Within r²SCAN+rVV10, TiN(100) [Fm-3m] on ScAuSn(100) [F-43m] (remark: this method failed a lab check: work of separation) is found to have a work of separation of 1.19 J/m². Within r²SCAN+rVV10, Ia-3 Y2O3(110) on P-4m2 CdZnTe2(112) [zincblende (110)] is found to have a work of separation of 0.559 J/m², a shortest distance across of 1.96 Å and an interface dipole of -1.69 eV. InSe(0001) [R3m] on ZrO2(111) [Fm-3m] was studied in r²SCAN+rVV10, where its work of separation equals 0.270 J/m², its shortest distance across equals 3.19 Å and its interface dipole equals -0.0614 eV. Within r²SCAN+rVV10, LiGa(110) [Fd-3m] on Na2Te(111) [Fm-3m], coincidence cell 2 (remark: this method failed a lab check: work of separation) is found to have a work of separation of 0.513 J/m². Within r²SCAN+rVV10, Fm-3m Pt(100) on Fdd2 Ba3P4(110), fit 3 (remark: this method failed a lab check: work of separation) is found to have a work of separation of 2.67 J/m². P42/mnm RuO2(110) on P21/c La2SiO5(010) was studied in r²SCAN+rVV10 (remark: this method failed a lab check: work of separation), where its work of separation equals 0.939 J/m². GeTe(11-20) [R3m] on Ba2TiO4(10-1) [P21/c] was studied in r²SCAN+rVV10, where its work of separation equals 0.853 J/m², its shortest distance across equals 1.87 Å and its interface dipole equals 2.08 eV. Within r²SCAN+rVV10, Au(111)/polar orthorhombic hafnia-structured ZrO2(210) (remark: this method failed a lab check: a work of adhesion's change between two substrates) is found to have a work of separation of 0.900 J/m², a work of adhesion (at most twice the metal's surface energy) of 0.898 J/m² and a contact angle of 105 degrees.